Simulation summary

atomic F adsorbed on bare monoclinic HfO2(-111), coverage 0.76 per nm²; rev-vdW-DF2//r²SCAN+rVV10 (remark: not checked against measurements); energy of adsorption, negative when adsorption is favorable: -3.19 eV; adsorption energy with respect to 1/2 F2(g): -2.01 eV
CH3CN/TiN(100) with mixed N/Ti termination; optB88-vdW//rev-vdW-DF2 (remark: the same calculation in rev-vdW-DF2 missed its lab check); E_ad (negative = bound): -0.73 eV; E_form (ref. CH4(g), NH3(g), H2(g)): 2.57 eV
propene adsorbed on hydroxylated α-Al2O3(0001), with 15.3 bridging OH per nm², coverage 0.73 per nm², intact; rev-vdW-DF2//r²SCAN+rVV10 (remark: not checked against measurements); energy of adsorption, negative when adsorption is favorable: -0.35 eV
H2O adsorbed on Ni/Si-terminated NiSi(111); r²SCAN+rVV10//rev-vdW-DF2 (remark: the same calculation in rev-vdW-DF2 missed its lab check); E_ad (negative = bound): -0.78 eV
trimethyl(pyrrolidino)silane adsorbed on amorphous SiO2 with 4.1 F per nm², coverage 0.69 per nm², intact; rev-vdW-DF2//r²SCAN+rVV10 (remark: not checked against measurements; one small patch, and a learned potential made the glass; the surface is metastable, as it has a lower form); energy of adsorption, negative when adsorption is favorable: -0.59 eV
SH on clean Cu(111), coverage 1.14 per nm², intact; vdW-DF2 (remark: the same calculation in r2SCAN+rVV10 missed its lab check); energy of adsorption, negative when adsorption is favorable: -2.15 eV
AlCl3 adsorbed on Al-terminated Al3Ti(110); rev-vdW-DF2 (remark: this method missed its lab check); E_ad (negative = bound): -2.06 eV; ΔE_f (vs. Al(s), HCl(g), H2(g)): -5.07 eV
Mo(110) with adsorbed CHCCCH; RPBE//rev-vdW-DF2 (remark: the same calculation in rev-vdW-DF2 missed its lab check); E_ad (negative = bound): -4.56 eV; energy of formation from CH4(g) and H2(g): 4.45 eV
SiMe3Cl adsorbed on Si(100)-(2×1), with one OH and one H on each dimer, and every OH on the same side of the row, coverage 0.85 per nm², intact; r²SCAN+rVV10 (remark: not checked against measurements); energy of adsorption, negative when adsorption is favorable: -0.47 eV
H2O/Ru(0001) with 1.3 preadsorbed C6H5C2H5 per nm², 1.59 nm² cell, PhEt: ethylbenzene; optB88-vdW//rev-vdW-DF2 (remark: the same calculation in rev-vdW-DF2 missed its lab check on clean surfaces); E_ad (negative = bound): -0.55 eV
C2H6 on defective single-layer MoS2 (unsupported), with 1 in 16 S sites of the top S layer vacant, coverage 0.72 per nm², intact; RPBE-D3//r²SCAN+rVV10 (remark: not checked against measurements); energy of adsorption, negative when adsorption is favorable: -0.29 eV
trimethyl(pyrrolidino)silane adsorbed on bare α-MoO3(010), coverage 0.77 per nm², intact; rev-vdW-DF2//r²SCAN+rVV10 (remark: not checked against measurements; the gap nearly closes, so it's sensitive to the cell and method; at best metastable, as a reacted form is lower in r2SCAN+rVV10); energy of adsorption, negative when adsorption is favorable: -0.90 eV
SiCl4 adsorbed on GaN(0001), with three F for every four top Ga atoms, coverage 0.95 per nm², intact; rev-vdW-DF2//r²SCAN+rVV10 (remark: not checked against measurements; partly dissociated, with a bond stretched by over 18%; the slab has an unscreened polarization field; at best metastable, as a reacted form is lower in r2SCAN+rVV10; a bond of the surface opens); energy of adsorption, negative when adsorption is favorable: -0.75 eV
MoF6 on 1 ML H-capped 4H-SiC(0001) (one H atop each top Si), coverage 1.02 per nm², intact; r²SCAN+rVV10 (remark: not checked against measurements; the gap nearly closes, so it's sensitive to the cell and method); energy of adsorption, negative when adsorption is favorable: -0.24 eV
atomic F adsorbed on a free monolayer of WS2, coverage 0.72 per nm²; rev-vdW-DF2//r²SCAN+rVV10 (remark: not checked against measurements); energy of adsorption, negative when adsorption is favorable: -1.66 eV; adsorption energy with respect to 1/2 F2(g): -0.48 eV
HCN adsorbed on Ir(111) precovered with 5.8 CH per nm², 1.03 nm² cell; rev-vdW-DF2 (remark: this method missed its lab check on clean surfaces); E_ad (negative = bound): -0.96 eV; weakening of adsorption relative to the clean surface (positive if weaker): 0.46 eV